Simulation summary

1. MgCd2AsClI2 in Pm: DD-r²SCANH+SOC calculated bandgap energy 2.57 eV